Simulation summary

uncovered (10-10) surface of hexagonal wurtzite-type ZnO, ordered monolayer of the phosphonic acid C6H6F9O3P (R-PO(OH)2 → RPO3H* + H*, R = 1H,1H,2H,2H-perfluorohexyl, H* on a surface anion), 2.39 molecules per nm², 2 per cell; rev-vdW-DF2; number of gauche dihedrals in the tail chains 0 per cell; mean number of adsorbate–substrate bonds 2 per molecule; mean bond length between adsorbate O and surface Zn 1.96 Å
bare monoclinic ZrO2(-111), ordered monolayer of the thiol C11H22S (R-SH → RS* + H*, R = undec-10-enyl, H* on a surface anion), 2.25 molecules per nm², 1 per cell; rev-vdW-DF2; number of gauche dihedrals in the tail chains 0 per cell; mean number of adsorbate–substrate bonds 2 per molecule; mean bond length between adsorbate S and surface Zr 2.76 Å
clean monoclinic HfO<sub>2</sub>(001), ordered monolayer of the sulfonic acid C10H5F17O3S (R-SO3H → RSO3* + H*, R = 1H,1H,2H,2H-perfluorodecyl, H* on a surface anion), 3.79 molecules per nm², 1 per cell; rev-vdW-DF2; number of gauche dihedrals in the tail chains 0 per cell; mean number of adsorbate–substrate bonds 3 per molecule; mean bond length between adsorbate O and surface Hf 2.37 Å
bare Ir(111) surface, ordered monolayer of the carboxylic acid C12H25NO2 (R-COOH → RCOO* + ½ H2, R = 11-aminoundecyl), 4.49 molecules per nm², 2 per cell; rev-vdW-DF2; number of gauche dihedrals in the tail chains 0 per cell; mean number of adsorbate–substrate bonds 2 per molecule; mean bond length between adsorbate O and surface Ir 2.11 Å
bare Ag(111) surface, ordered monolayer of the amine C4H11N (R-NH2 → RNH2*, R = butyl), 4.63 molecules per nm², 1 per cell; rev-vdW-DF2; number of gauche dihedrals in the tail chains 0 per cell; mean number of adsorbate–substrate bonds 1 per molecule; bond distance between the adsorbate N and the surface Ag 2.49 Å
bare tetragonal SrTiO3(001), TiO2-ended, ordered monolayer of the phosphonic acid C12H27O3P (R-PO(OH)2 → RPO3H* + H*, R = dodecyl, H* on a surface anion), 4.95 molecules per nm², 3 per cell; rev-vdW-DF2 (remark: a proton has passed between the heads, so the equation gives their average form); number of gauche dihedrals in the tail chains 0 per cell; mean number of adsorbate–substrate bonds 1.33 per molecule; mean bond length between adsorbate O and surface Ti 1.98 Å
bare Au(111) surface, ordered monolayer of the amine C18H39N (R-NH2 → RNH2*, R = octadecyl), 5.49 molecules per nm², 2 per cell; rev-vdW-DF2 (remark: without the herringbone reconstruction; not every molecule is bonded to the surface); number of gauche dihedrals in the tail chains 0 per cell; mean number of adsorbate–substrate bonds 0.5 per molecule; bond distance between the adsorbate N and the surface Au 2.36 Å
bare Co(0001) surface, ordered monolayer of the thiol C12H26S (R-SH → RS* + ½ H2, R = dodecyl), 3.81 molecules per nm², 1 per cell; rev-vdW-DF2; number of gauche dihedrals in the tail chains 0 per cell; mean number of adsorbate–substrate bonds 3 per molecule; mean bond length between adsorbate S and surface Co 2.24 Å
bare Cu(100) surface, ordered monolayer of the alcohol C10H5F17O (R-OH → RO* + ½ H2, R = 1H,1H,2H,2H-perfluorodecyl), 2.25 molecules per nm², 1 per cell; rev-vdW-DF2; number of gauche dihedrals in the tail chains 0 per cell; mean number of adsorbate–substrate bonds 4 per molecule; mean bond length between adsorbate O and surface Cu 2.19 Å
diamond(111) surface whose top C atoms each carry one H, ordered monolayer of the alkyne C12H5F17 (C-H* + R-C≡CH → C-CH=CHR*, R = 1H,1H,2H,2H-perfluorodecyl), 2.61 molecules per nm², 1 per cell; rev-vdW-DF2; number of gauche dihedrals in the tail chains 0 per cell; mean number of adsorbate–substrate bonds 1 per molecule; bond length from the molecule's C to the surface's C 1.52 Å
pristine AlN(10-10), ordered monolayer of the amine C10H6F17N (R-NH2 → RNH2*, R = 1H,1H,2H,2H-perfluorodecyl), 2.59 molecules per nm², 2 per cell; rev-vdW-DF2 (remark: protons moved, so the layer isn't quite the equation's product); number of gauche dihedrals in the tail chains 1 per cell; mean number of adsorbate–substrate bonds 1.5 per molecule; mean bond length between adsorbate N and surface Al 2.00 Å